{"formula": "gaseous GaH2Me", "case": "name: dihydrido(methyl)gallium", "xc": "binary-encounter-Bethe (BEB) theory on Hartree-Fock orbitals with an ωB97M-V threshold", "remark": "not checked against measurements", "total electron ionization cross section at 12 eV [Å²]": 0.286, "total electron ionization cross section at 15 eV [Å²]": 1.03, "total electron ionization cross section at 20 eV [Å²]": 2.74, "total electron ionization cross section at 30 eV [Å²]": 4.93, "total electron ionization cross section at 50 eV [Å²]": 6.63, "total electron ionization cross section at 70 eV [Å²]": 6.93}
{"formula": "gaseous HfF4(AsH3)", "case": "name: (arsine)tetrafluorohafnium", "xc": "binary-encounter-Bethe (BEB) theory on Hartree-Fock orbitals with an ωB97M-V threshold", "remark": "not checked against measurements; Hartree-Fock's electronic state may differ from DFT's", "total electron ionization cross section at 12 eV [Å²]": 0.0627, "total electron ionization cross section at 15 eV [Å²]": 0.418, "total electron ionization cross section at 20 eV [Å²]": 2.14, "total electron ionization cross section at 30 eV [Å²]": 5.77, "total electron ionization cross section at 50 eV [Å²]": 9.24, "total electron ionization cross section at 70 eV [Å²]": 10.5}
{"formula": "gaseous FeOBr2", "case": "name: dibromooxoiron", "xc": "binary-encounter-Bethe (BEB) theory on Hartree-Fock orbitals with an ωB97M-V threshold", "remark": "not checked against measurements; its ionization threshold is unsure; Hartree-Fock's electronic state may differ from DFT's", "total electron ionization cross section at 12 eV [Å²]": 0.220, "total electron ionization cross section at 15 eV [Å²]": 1.80, "total electron ionization cross section at 20 eV [Å²]": 4.53, "total electron ionization cross section at 30 eV [Å²]": 7.95, "total electron ionization cross section at 50 eV [Å²]": 10.7, "total electron ionization cross section at 70 eV [Å²]": 11.2}
{"formula": "gaseous BMe2(NH2)", "case": "name: aminodimethylborane", "xc": "binary-encounter-Bethe (BEB) theory on Hartree-Fock orbitals with an ωB97M-V threshold", "remark": "not checked against measurements", "total electron ionization cross section at 12 eV [Å²]": 0.169, "total electron ionization cross section at 15 eV [Å²]": 0.969, "total electron ionization cross section at 20 eV [Å²]": 3.26, "total electron ionization cross section at 30 eV [Å²]": 6.69, "total electron ionization cross section at 50 eV [Å²]": 9.59, "total electron ionization cross section at 70 eV [Å²]": 10.2}
{"formula": "gaseous ZnCl(OH)", "case": "name: chloro(hydroxo)zinc", "xc": "binary-encounter-Bethe (BEB) theory on Hartree-Fock orbitals with an ωB97M-V threshold", "remark": "not checked against measurements", "total electron ionization cross section at 12 eV [Å²]": 0.132, "total electron ionization cross section at 15 eV [Å²]": 0.982, "total electron ionization cross section at 20 eV [Å²]": 2.61, "total electron ionization cross section at 30 eV [Å²]": 4.87, "total electron ionization cross section at 50 eV [Å²]": 6.95, "total electron ionization cross section at 70 eV [Å²]": 7.55}
{"formula": "gaseous SnFBr", "case": "name: bromofluorotin", "xc": "binary-encounter-Bethe (BEB) theory on Hartree-Fock orbitals with an ωB97M-V threshold", "remark": "not checked against measurements", "total electron ionization cross section at 12 eV [Å²]": 0.444, "total electron ionization cross section at 15 eV [Å²]": 1.73, "total electron ionization cross section at 20 eV [Å²]": 3.79, "total electron ionization cross section at 30 eV [Å²]": 6.38, "total electron ionization cross section at 50 eV [Å²]": 8.20, "total electron ionization cross section at 70 eV [Å²]": 8.44}
{"formula": "gaseous SiH3O", "case": "name: siloxy radical", "xc": "binary-encounter-Bethe (BEB) theory on Hartree-Fock orbitals with an ωB97M-V threshold", "remark": "not checked against measurements", "total electron ionization cross section at 12 eV [Å²]": 0.0270, "total electron ionization cross section at 15 eV [Å²]": 0.356, "total electron ionization cross section at 20 eV [Å²]": 1.48, "total electron ionization cross section at 30 eV [Å²]": 3.31, "total electron ionization cross section at 50 eV [Å²]": 4.78, "total electron ionization cross section at 70 eV [Å²]": 5.13}
{"formula": "gaseous BrF", "case": "name: bromine monofluoride", "xc": "binary-encounter-Bethe (BEB) theory on Hartree-Fock orbitals with an ωB97M-V threshold", "remark": "not checked against measurements", "total electron ionization cross section at 12 eV [Å²]": 0.0616, "total electron ionization cross section at 15 eV [Å²]": 0.671, "total electron ionization cross section at 20 eV [Å²]": 1.58, "total electron ionization cross section at 30 eV [Å²]": 3.04, "total electron ionization cross section at 50 eV [Å²]": 4.33, "total electron ionization cross section at 70 eV [Å²]": 4.68}
{"formula": "gaseous GeClBr3", "case": "name: tribromochlorogermane", "xc": "binary-encounter-Bethe (BEB) theory on Hartree-Fock orbitals with an ωB97M-V threshold", "remark": "not checked against measurements", "total electron ionization cross section at 12 eV [Å²]": 0.168, "total electron ionization cross section at 15 eV [Å²]": 2.38, "total electron ionization cross section at 20 eV [Å²]": 6.85, "total electron ionization cross section at 30 eV [Å²]": 12.3, "total electron ionization cross section at 50 eV [Å²]": 16.3, "total electron ionization cross section at 70 eV [Å²]": 16.7}
{"formula": "gaseous AlOF", "case": "name: fluorooxoaluminium", "xc": "binary-encounter-Bethe (BEB) theory on Hartree-Fock orbitals with an ωB97M-V threshold", "remark": "not checked against measurements", "total electron ionization cross section at 12 eV [Å²]": 0.277, "total electron ionization cross section at 15 eV [Å²]": 0.927, "total electron ionization cross section at 20 eV [Å²]": 1.91, "total electron ionization cross section at 30 eV [Å²]": 3.50, "total electron ionization cross section at 50 eV [Å²]": 4.93, "total electron ionization cross section at 70 eV [Å²]": 5.37}
{"formula": "gaseous ReO2F2", "case": "name: difluorodioxorhenium", "xc": "binary-encounter-Bethe (BEB) theory on Hartree-Fock orbitals with an ωB97M-V threshold", "remark": "not checked against measurements; its ionization threshold is unsure; Hartree-Fock's electronic state may differ from DFT's", "total electron ionization cross section at 12 eV [Å²]": 0.0590, "total electron ionization cross section at 15 eV [Å²]": 0.193, "total electron ionization cross section at 20 eV [Å²]": 0.960, "total electron ionization cross section at 30 eV [Å²]": 3.38, "total electron ionization cross section at 50 eV [Å²]": 6.01, "total electron ionization cross section at 70 eV [Å²]": 7.13}
{"formula": "gaseous SiOF", "case": "name: fluorooxosilicon", "xc": "binary-encounter-Bethe (BEB) theory on Hartree-Fock orbitals with an ωB97M-V threshold", "remark": "not checked against measurements", "total electron ionization cross section at 12 eV [Å²]": 0.0547, "total electron ionization cross section at 15 eV [Å²]": 0.396, "total electron ionization cross section at 20 eV [Å²]": 1.25, "total electron ionization cross section at 30 eV [Å²]": 2.79, "total electron ionization cross section at 50 eV [Å²]": 4.27, "total electron ionization cross section at 70 eV [Å²]": 4.78}
{"formula": "gaseous IrOCl2", "case": "name: dichlorooxoiridium", "xc": "binary-encounter-Bethe (BEB) theory on Hartree-Fock orbitals with an ωB97M-V threshold", "remark": "not checked against measurements; its ionization threshold is unsure; Hartree-Fock's electronic state may differ from DFT's", "total electron ionization cross section at 12 eV [Å²]": 0.117, "total electron ionization cross section at 15 eV [Å²]": 0.954, "total electron ionization cross section at 20 eV [Å²]": 3.41, "total electron ionization cross section at 30 eV [Å²]": 7.14, "total electron ionization cross section at 50 eV [Å²]": 10.4, "total electron ionization cross section at 70 eV [Å²]": 11.3}
{"formula": "gaseous CH2ClCH2Cl", "case": "name: 1,2-dichloroethane", "xc": "binary-encounter-Bethe (BEB) theory on Hartree-Fock orbitals with an ωB97M-V threshold", "remark": "not checked against measurements", "total electron ionization cross section at 12 eV [Å²]": 0.0867, "total electron ionization cross section at 15 eV [Å²]": 1.21, "total electron ionization cross section at 20 eV [Å²]": 3.66, "total electron ionization cross section at 30 eV [Å²]": 7.32, "total electron ionization cross section at 50 eV [Å²]": 10.4, "total electron ionization cross section at 70 eV [Å²]": 11.1}
{"formula": "gaseous AlH2(CF3)", "case": "name: dihydrido(trifluoromethyl)aluminium", "xc": "binary-encounter-Bethe (BEB) theory on Hartree-Fock orbitals with an ωB97M-V threshold", "remark": "not checked against measurements", "total electron ionization cross section at 12 eV [Å²]": 0.136, "total electron ionization cross section at 15 eV [Å²]": 0.801, "total electron ionization cross section at 20 eV [Å²]": 2.05, "total electron ionization cross section at 30 eV [Å²]": 4.51, "total electron ionization cross section at 50 eV [Å²]": 6.85, "total electron ionization cross section at 70 eV [Å²]": 7.65}
{"formula": "gaseous IrCl3(OH)", "case": "name: trichloro(hydroxo)iridium", "xc": "binary-encounter-Bethe (BEB) theory on Hartree-Fock orbitals with an ωB97M-V threshold", "remark": "not checked against measurements; its ionization threshold is unsure; Hartree-Fock's electronic state may differ from DFT's", "total electron ionization cross section at 12 eV [Å²]": 0.0873, "total electron ionization cross section at 15 eV [Å²]": 1.13, "total electron ionization cross section at 20 eV [Å²]": 4.31, "total electron ionization cross section at 30 eV [Å²]": 9.09, "total electron ionization cross section at 50 eV [Å²]": 13.3, "total electron ionization cross section at 70 eV [Å²]": 14.4}